HSE predicts that a neutral vacant indium site (10-fold site) in SrIr2In9 in P6/mmm, #191 (supercell size: 36 atoms) has a N(E) within ~0.4 eV of EF of 0.228 states/eV per atom. r²SCAN predicts that a neutral Br interstitial in YbBi2O4Br in P4/mmm (32-atom cell) (remark: doubtful: two programs disagree under PBEsol) has a N(E) within ~0.4 eV of EF of 0.353 states/eV per atom. r²SCAN predicts that a substitutional niobium impurity at the titanium site in TiCoPtAl in I-4m2, #119 (1/8 substitution) has a N(E) within ~0.4 eV of EF of 0.590 states/eV per atom. HSE12s predicts that a substitutional silicon impurity at the germanium site (site 3 of 3) in UFe6Ge6 in P6/mmm, #191 (x_Si = 16.7%) has a N(E) within ~0.4 eV of EF of 0.338 states/eV per atom, a spin polarization ratio near the Fermi energy of -17.96 %, a net magnetic moment of the simulation cell (spin only) of 18.5 μB and a maximum atom-resolved spin moment of 3.164 μB.